First-principles data

Nb_Ir at the (110) APB in IrAl (space group No. 221) (with a shift of 1/2[1-11], after sliding sideways from the ideal structure) was studied in r2SCAN meta-GGA, where its Bader charge on Nb at the site closest to the fault plane equals 0.40 e, its nearest-neighbour distance of Nb at the site closest to the fault plane equals 2.655 Å, its Bader charge of Nb far from the fault equals -0.04 e, its shortest interatomic distance to Nb at a site far from the fault equals 2.651 Å and its relaxation volume at a bulk-like site far from the fault plane equals 6.2 Å3.
Within r2SCAN meta-GGA, Nb at an Ta site in a-TaN (mean over sites) (remark: a learned potential made the glass) is found to have a Bader effective charge of Nb, positive for electron loss of 1.58 e, a Bader volume of Nb of 12.3 Å3, a μ(Nb) of 0.0 Bohr magnetons and a nearest-neighbor distance of Nb of 2.08 Å.
A Nb atom (in C16H41N4Nb; bonded to 4 N, and to O of the surface) of reacted Nb(NtBu)(NEt2)3 (turned into C16H41N4Nb (with H2 from the slab, on O)) on α-cristobalite SiO2(101) with 4.9 single silanols per nm² (coverage 0.61 per nm²) was studied in r²SCAN on r²SCAN+rVV10 geometries (remark: other products may be lower), where its Bader charge on Nb in the ground state equals 2.40 e, its q_Bader(Nb) with the core hole (hole charge included) equals 2.20 e and its screening electrons gained by the adsorbate with the core hole (Bader count, which overstates charge transfer) equals 0.20.
Within r²SCAN+rVV10, one Nb atom on free-standing monolayer h-BN with a divacancy (where it lands) is found to have a Bader effective charge of Nb, positive for electron loss of 1.48 e, a Hirshfeld magnetic moment of Nb of 0.92 Bohr magnetons, a net spin moment of 1 Bohr magnetons, a minimum Nb–N separation of 2.01 Å and a minimum Nb–B separation of 2.30 Å.
isolated Nb atom on defective free-standing ML GaS (one V_S, upper face) (where it lands from below) was studied in r²SCAN+rVV10 (remark: the atom pulls one of the sheet's from its place), where its Bader effective charge of Nb, positive for electron loss equals 1.37 e, its Hirshfeld magnetic moment of Nb equals 1.26 Bohr magnetons, its net spin moment equals 1 Bohr magnetons, its minimum Nb–S separation equals 2.34 Å and its minimum Nb–Ga separation equals 2.59 Å.
Within r²SCAN+rVV10, one Nb atom on free-standing pristine monolayer 1T-SnS2 (where it lands) is found to have a Bader effective charge of Nb, positive for electron loss of 1.35 e, a minimum Nb–S separation of 2.38 Å and a minimum Nb–Sn separation of 2.67 Å.
Nb at an Ti site in a-TiN (mean over sites) was studied in r2SCAN meta-GGA (remark: a learned potential made the glass), where its Bader effective charge of Nb, positive for electron loss equals 1.67 e, its Bader volume of Nb equals 13.3 Å3, its μ(Nb) equals 0.0 Bohr magnetons and its nearest-neighbor distance of Nb equals 2.06 Å.
Within r2SCAN meta-GGA, interstitially incorporated Nb in amorphous Ta₄N₅ (relaxed from the largest voids, mean over sites) (remark: a learned potential made the glass) is found to have a Bader charge of Nb at the transition state of the easiest hop of 1.45 e, a Bader atomic volume of Nb at the saddle point of the lowest-barrier jump of 14.2 Å3, an atomic magnetic moment of Nb at the saddle of the minimum-barrier hop of 0.0 Bohr magnetons and a d_NN(Nb) at the saddle point of the lowest-barrier hop of 2.02 Å.